Computed values

When MgV3O9 in #15 is calculated with r2SCAN+U, the formation energy is -2.26 eV per atom. When Ti16Fe15Bi in #225 is calculated with r2SCAN meta-GGA, the formation energy is -0.18 eV per atom. We ran r2SCAN+rVV10 on Nb2B in #140 and found that its formation energy is -0.51 eV per atom. When Ba6Mg7F26 in #71 is calculated with r2SCAN meta-GGA, the formation energy is -4.01 eV per atom. We ran r2SCAN meta-GGA on ErNiSi3 in Cmmm and found that its formation energy is -0.71 eV per atom. We ran r2SCAN meta-GGA on CaCuGe2O6 in #15 and found that its formation energy is -1.93 eV per atom. We ran r2SCAN meta-GGA on NiAgIn4 in #123 and found that its formation energy is -0.12 eV per atom. When Bi16Sc15TaO48 in R3 is calculated with r2SCAN meta-GGA, the formation energy is -2.51 eV per atom. When Sc8TiSi7O28 in Cm (no spin) is calculated with r2SCAN0, the formation energy is -3.54 eV per atom. We ran r2SCAN meta-GGA on Ba4Te3 in #220 and found that its formation energy is -1.71 eV per atom. When CaNbO4 in #14 is calculated with HSE06 hybrid DFT, the formation energy is -2.68 eV per atom. We ran r2SCAN+D4 on Zn2TeI3 in #14 and found that its formation energy is -0.58 eV per atom. When Ti3N2 in #164 is calculated with r2SCAN meta-GGA, the formation energy is -1.59 eV per atom. We ran r2SCAN meta-GGA on Sr6ZrO8 in Fm-3m and found that its formation energy is -3.17 eV per atom. When Ba3ZnNb2O9 in P-3m1 is calculated with PBE0, the formation energy is -2.86 eV per atom. We ran HSE06 hybrid DFT on InVO4 in #2 and found that its formation energy is -2.04 eV per atom.